{"compound": "α-cristobalite SiO2(101) slab bearing 4.9 single silanols (≡Si-OH) per square nanometer of surface", "system": "band of the Si-O stretch of OH bonded to In and Si (one mode per cell) at the reacting site after the step In-O-H* + HfCl4 → In-O-HfCl3* + HCl (earlier: InMe3 binds at O-H and loses Me as CH4, then H2O replaces the grafted group's Me with OH, releasing CH4 (twice)), computational cell 1.6 nm² in area", "method": "DFT (PBEsol)", "remark": "not checked against measurements; another conformer than in r2SCAN+rVV10; the product may have lower forms; rough, from few k-points", "sum of the two in-plane components of the infrared intensity per cell [km/mol]": 230}